When an In4AlAsSb4(100) slab (No. 44) (9.0 Å film) is calculated with HISS, the calculated smallest direct gap is 1.469 eV.
We ran r²SCAN+D3(BJ)-ATM on a Sr2MgBi2(110) slab (No. 36) (9.4 Å film) and found that its calculated smallest direct gap is 0.772 eV.
When a Ti4CoBi2(101) slab (No. 140) (4.4 Å film) is calculated with HSEsol (remark: doubtful), the calculated smallest direct gap is 0.315 eV.
We ran HSE06 hybrid DFT on the (11-20) surface of KNCO (R3m) (6.2 Å film) and found that its calculated smallest direct gap is 5.364 eV.
When an Y2PtTe(11-20) slab (No. 166) (4.1 Å film) is calculated with HSE06 hybrid DFT, the calculated smallest direct gap is 0.397 eV.
We ran DFT-LDA on Hf2TiO6 (No. 136) and found that its calculated smallest direct gap is 2.612 eV.
When a KTl2Br3(010) slab (No. 71) (9.8 Å film) is calculated with HSE06 hybrid DFT, the calculated smallest direct gap is 4.054 eV.
We ran DFT (PBEsol) on a Sr3BeN2O(110) slab (No. 123) (5.3 Å film) and found that its calculated smallest direct gap is 0.935 eV.
When the (010) surface of BiAs3Se6 (P21/m) (7.7 Å film) is calculated with HISS+SOC, the calculated smallest direct gap is 1.214 eV.
We ran HSE06 hybrid DFT on BeZn2SSe2 (No. 44) and found that its calculated smallest direct gap is 3.130 eV.
When a sheet of CaFAt (P4/nmm) (3 layers) is calculated with DFT-LDA, the calculated smallest direct gap is 3.043 eV.
When a free-standing 2D crystal of RhSbS3 (No. 11) (2 layers) is calculated with DFT-LDA (remark: doubtful: the gap is so narrow that the bands may be crossed or inverted), the calculated smallest direct gap is 0.460 eV.
When a TiGeO4(100) slab (No. 119) (3.7 Å film) is calculated with r²SCAN+SOC, the calculated smallest direct gap is 4.529 eV.
When the (110) surface of Tl5Br4I (I4/mmm) (13.3 Å film) is calculated with HSE06 hybrid DFT, the calculated smallest direct gap is 3.112 eV.
When a (110)-oriented surface of hafnium germanate (HfGeO4) (No. 141) (11.8 Å film) is calculated with HSE12s, the calculated smallest direct gap is 5.714 eV.
We ran HSE06 hybrid DFT on a CdHgSe2(010) slab (No. 8) (6.5 Å film) and found that its calculated smallest direct gap is 1.802 eV.
When a Mg2SeTe(110) slab (No. 122) (8.8 Å film) is calculated with r2SCAN meta-GGA, the calculated smallest direct gap is 3.212 eV.
We ran HSE12s on an In2AlP3(110) slab (No. 36) (11.9 Å film) and found that its calculated smallest direct gap is 2.389 eV.
When a Bi5Sb7(010) slab (No. 8) (6.6 Å film) is calculated with DFT (PBEsol) (remark: doubtful: the gap is so narrow that the bands may be crossed or inverted), the calculated smallest direct gap is 0.245 eV.
When a Cs2TeCl4Br2(100) slab (No. 139) (15.1 Å film) is calculated with HSE06 hybrid DFT, the calculated smallest direct gap is 3.330 eV.
We ran r2SCAN meta-GGA on an InGaPSb(010) slab (No. 8) (4.2 Å film) and found that its calculated smallest direct gap is 1.872 eV.
We ran HSE06 hybrid DFT on a BaAg2SiSe2Te2(110) slab (No. 42) (3.6 Å film) and found that its calculated smallest direct gap is 2.587 eV.
We ran HSE06 hybrid DFT on a (11-20)-oriented surface of scandium sesquitelluride (Sc2Te3) (No. 148) (10.6 Å film) and found that its calculated smallest direct gap is 1.296 eV.
When SnHfSe3 (No. 11) is calculated with optB88-vdW, the calculated smallest direct gap is 0.234 eV.